Computed values

Crystal, System, Method, Remark, Shortest nonbonded distance from adsorbate N to surface Ge [Å], Largest change in N-O bond length on adsorption [Å]
"NO adsorbed on Si0.5Ge0.5(100)-(2×1), with one H on each dimer atom", "coverage 0.82 per nm², intact", r2SCAN+rVV10, "one random arrangement of the alloy; at best metastable, as a reacted form is lower in r2SCAN+rVV10", 3.02, 0.006